When GaBN2 in P-4m2 (-1% uniaxial deformation along [110]) is calculated with r2SCAN, the E(ε) − E(0) is 0.901 meV/atom and the uniaxial stress σ (positive in tension) is -3.166 GPa.